Simulation summary

According to rev-vdW-DF2, HCOOH(a) → HCO(a) + OH(a) on Ru(0001) precovered with 2.9 × 10¹⁴ CH₂CHCH₂/cm² (A = 1.02 nm²) has a C-O distance in the transition state (breaking bond) of 1.94 Å, a magnitude of the transition state's imaginary frequency (rigid slab) of 263 cm-1, a net Bader charge on the adsorbate in the transition state of -0.84 e and a zero-point correction to the forward barrier of -0.04 eV.
According to rev-vdW-DF2, CH₃C(O)CHC(CH₂)O* dissociating to CH₃CCHC(CH₂)O* + O* on Al/Cu-terminated θ-CuAl₂(101) has a C-O distance in the transition state (breaking bond) of 1.75 Å, a magnitude of the transition state's imaginary frequency (rigid slab) of 187 cm-1, a net Bader charge on the adsorbate in the transition state of -3.09 e and a zero-point correction to the forward barrier of -0.08 eV.
According to rev-vdW-DF2, *CH₂OH → *CH₂ + *OH on the Al-terminated (100) facet of NiAl has a C-O distance in the transition state (breaking bond) of 2.17 Å, a magnitude of the transition state's imaginary frequency (rigid slab) of 293 cm-1, a net Bader charge on the adsorbate in the transition state of -1.29 e and a zero-point correction to the forward barrier of -0.12 eV.
According to rev-vdW-DF2, the reaction CO2* → CO* + O* on Ru/Si-terminated CsCl-type RuSi(110) precovered with 6.2 CO per nm² (0.97 nm² cell) has a C-O distance in the transition state (breaking bond) of 1.65 Å, a magnitude of the transition state's imaginary frequency (rigid slab) of 223 cm-1, a net Bader charge on the adsorbate in the transition state of -1.24 e and a zero-point correction to the forward barrier of -0.06 eV.
According to rev-vdW-DF2, CH₃CO(ads) → CH₃C(ads) + O(ads) on the Rh(100) surface has a C-O distance in the transition state (breaking bond) of 2.03 Å, a magnitude of the transition state's imaginary frequency (rigid slab) of 402 cm-1, a net Bader charge on the adsorbate in the transition state of -0.68 e and a zero-point correction to the forward barrier of -0.05 eV.
According to rev-vdW-DF2, the reaction CO* → C* + O* on Mo(110) precovered with 2.3 acac per nm² (1.75 nm² cell, acac: acetylacetonate) (remark: the layer has a lower arrangement that the search missed) has a C-O distance in the transition state (breaking bond) of 1.75 Å, a magnitude of the transition state's imaginary frequency (rigid slab) of 498 cm-1, a net Bader charge on the adsorbate in the transition state of -1.82 e and a zero-point correction to the forward barrier of -0.04 eV.